Computed values

the surface reaction WBr* + H* → W* + HBr* on the Si-terminated tetragonal WSi$_2$(112) surface was studied in harmonic transition-state theory on optB88-vdW//rev-vdW-DF2 (remark: the same calculation in rev-vdW-DF2 missed its lab check on barriers; no saddle was found on the path), where its log10(k$_f$/s⁻¹) at 200 °C, per site at unit coverages equals -16.5, its log10(k$_f$/s⁻¹) at 300 °C, per site at unit coverages equals -11.1 and its log10(k$_f$/s⁻¹) at 400 °C, per site at unit coverages equals -7.3.
CH$_2$NH$_2$* → CH$_2$* + NH$_2$* on Ru(10$\bar{1}$1) was studied in harmonic transition-state theory on rev-vdW-DF2 (remark: this method missed its lab check on barriers), where its decadic logarithm of the forward rate coefficient in s⁻¹ at 200 °C equals 3.1, its decadic logarithm of the forward rate coefficient in s⁻¹ at 300 °C equals 5.0, its decadic logarithm of the forward rate coefficient in s⁻¹ at 400 °C equals 6.3 and its base-10 logarithm of the per-site reverse rate constant in s⁻¹ at 300 °C and unit coverages equals -2.4.
the transformation of surface-bound Mo(NH$_3$)F$_4$ into surface-bound Mo(NH$_2$)(HF)F$_3$ on the Mo/N-terminated (001) facet of β-phase Mo$_2$N was studied in harmonic transition-state theory on r²SCAN+rVV10//rev-vdW-DF2 (remark: the same calculation in rev-vdW-DF2 missed its lab check on barriers; may include the slab's own magnetism), where its decadic logarithm of the forward rate coefficient in s⁻¹ at 200 °C equals 0.7, its decadic logarithm of the forward rate coefficient in s⁻¹ at 300 °C equals 2.7, its decadic logarithm of the forward rate coefficient in s⁻¹ at 400 °C equals 4.0 and its lg(k$_{rev}$/s⁻¹) at 300 °C equals 10.4.
Within harmonic transition-state theory on r²SCAN+rVV10//rev-vdW-DF2, the loss of one O atom from adsorbed CH$_3$CO to the Ni/Si-terminated NiSi(111) surface, leaving CH$_3$C* and O* (remark: the same calculation in rev-vdW-DF2 missed its lab check on barriers) is found to have a decadic logarithm of the forward rate coefficient in s⁻¹ at 200 °C of 6.9, a decadic logarithm of the forward rate coefficient in s⁻¹ at 300 °C of 8.0, a decadic logarithm of the forward rate coefficient in s⁻¹ at 400 °C of 8.7 and a base-10 logarithm of the per-site reverse rate constant in s⁻¹ at 300 °C and unit coverages of -0.1.
the reaction Co(EtCp)2* → Co(EtCp)* + (EtCp)* on Al/Co-terminated CoAl(110) was studied in harmonic transition-state theory on rev-vdW-DF2 (remark: this method missed its lab check on barriers; DFT didn't follow the whole path), where its decadic logarithm of the forward rate coefficient in s⁻¹ at 200 °C equals 1.4, its decadic logarithm of the forward rate coefficient in s⁻¹ at 300 °C equals 3.4, its decadic logarithm of the forward rate coefficient in s⁻¹ at 400 °C equals 4.9, its base-10 logarithm of the per-site reverse rate constant in s⁻¹ at 300 °C and unit coverages equals -9.3 and its base-10 logarithm of the reactive sticking coefficient at 300 °C equals -1.2.
Ta(CH$_3$)Cl* dissociation to Ta(CH$_3$)* + Cl* over ε-TaN(10$\bar{1}$1) with N termination was studied in harmonic transition-state theory on rev-vdW-DF2 (remark: this method missed its lab check on barriers), where its decadic logarithm of the forward rate coefficient in s⁻¹ at 200 °C equals 7.3, its decadic logarithm of the forward rate coefficient in s⁻¹ at 300 °C equals 8.4, its decadic logarithm of the forward rate coefficient in s⁻¹ at 400 °C equals 9.2 and its base-10 logarithm of the per-site reverse rate constant in s⁻¹ at 300 °C and unit coverages equals 8.1.
Within harmonic transition-state theory on rev-vdW-DF2, the elementary step CH$_2$CC* + * → CHCC* + H* on Co(0001) (remark: this method missed its lab check on barriers) is found to have a decadic logarithm of the forward rate coefficient in s⁻¹ at 200 °C of 5.2, a decadic logarithm of the forward rate coefficient in s⁻¹ at 300 °C of 6.5, a decadic logarithm of the forward rate coefficient in s⁻¹ at 400 °C of 7.5 and a base-10 logarithm of the per-site reverse rate constant in s⁻¹ at 300 °C and unit coverages of 6.7.
Within harmonic transition-state theory on optB88-vdW//rev-vdW-DF2, the reaction Rh(Cp)* + O* → Rh* + cyclo[CH(O)CHCHCHCH]* on Rh(111) (remark: the same calculation in rev-vdW-DF2 missed its lab check on barriers; the saddle is only one stage's, and another may be higher; DFT didn't follow the whole path) is found to have a log10(k$_f$/s⁻¹) at 200 °C, per site at unit coverages of -11.0, a log10(k$_f$/s⁻¹) at 300 °C, per site at unit coverages of -7.0, a log10(k$_f$/s⁻¹) at 400 °C, per site at unit coverages of -4.2 and a base-10 logarithm of the per-site reverse rate constant in s⁻¹ at 300 °C and unit coverages of 3.9.
Within harmonic transition-state theory on rev-vdW-DF2, the reaction CH3CH(CH)CH3* → CH3CH(C)CH3* + H* on Al-terminated γ-TiAl(110) (remark: this method missed its lab check on barriers) is found to have a decadic logarithm of the forward rate coefficient in s⁻¹ at 200 °C of 10.3, a decadic logarithm of the forward rate coefficient in s⁻¹ at 300 °C of 10.8, a decadic logarithm of the forward rate coefficient in s⁻¹ at 400 °C of 11.2 and a base-10 logarithm of the per-site reverse rate constant in s⁻¹ at 300 °C and unit coverages of 6.1.
the reaction cyclo[CH2CHCHCHCHCH]* → C6H6* + H* on Si-terminated TiSi(210) (axes b < c < a) was studied in harmonic transition-state theory on RPBE//rev-vdW-DF2, where its decadic logarithm of the forward rate coefficient in s⁻¹ at 200 °C equals 13.0, its decadic logarithm of the forward rate coefficient in s⁻¹ at 300 °C equals 13.1, its decadic logarithm of the forward rate coefficient in s⁻¹ at 400 °C equals 13.1 and its base-10 logarithm of the per-site reverse rate constant in s⁻¹ at 300 °C and unit coverages equals 2.9.
the reaction MoCp(CO)2(NO)* → MoCp(CO)(NO)* + CO* on Mo(321) was studied in harmonic transition-state theory on RPBE//rev-vdW-DF2 (remark: the barrier may be too low, as DFT didn't follow the whole path; it probably has a faster way to split), where its decadic logarithm of the forward rate coefficient in s⁻¹ at 200 °C equals 8.2, its decadic logarithm of the forward rate coefficient in s⁻¹ at 300 °C equals 9.1, its decadic logarithm of the forward rate coefficient in s⁻¹ at 400 °C equals 9.7, its base-10 logarithm of the per-site reverse rate constant in s⁻¹ at 300 °C and unit coverages equals 5.2 and its base-10 logarithm of the reactive sticking coefficient at 300 °C equals 0.0.
the reaction MoH(Cp)* → MoH* + (Cp)* on Si-terminated tetragonal MoSi2(112) was studied in harmonic transition-state theory on r²SCAN+rVV10//rev-vdW-DF2 (remark: the same calculation in rev-vdW-DF2 missed its lab check on barriers; no saddle, and the path may rise further), where its decadic logarithm of the forward rate coefficient in s⁻¹ at 200 °C equals -5.5, its decadic logarithm of the forward rate coefficient in s⁻¹ at 300 °C equals -2.3 and its decadic logarithm of the forward rate coefficient in s⁻¹ at 400 °C equals 0.0.